Simulation summary

compound	system	method	remark	free energy of the product complex with respect to the isolated reactants at 25 °C [kJ mol⁻¹]
cleavage of the Si–N bond of the silicon nitride cluster model Si(NH<sub>2</sub>)<sub>3</sub>-NHSiH<sub>3</sub> by HF in aqueous solution	3 further explicit waters, etchant at 1 mol/L, associative path	r2SCAN-D4/SMD//B3LYP-D4	this method missed its lab check	-84.5